Task: estimate the PBEsol result for Ca<sub>2</sub>RuSi<sub>2</sub> [C2/m].
Answer: density of states within about 0.2 eV of the Fermi energy 0.517 states/eV per atom, shear modulus (VRH average) 44.59 GPa, modulus of elasticity (Hill average) 110.0 GPa, Poisson's ratio from the Hill-averaged bulk and shear moduli 0.234, longitudinal wave speed c<sub>L</sub> in a polycrystal 5.722 km s⁻¹ and shear sound speed (polycrystalline) 3.374 km s⁻¹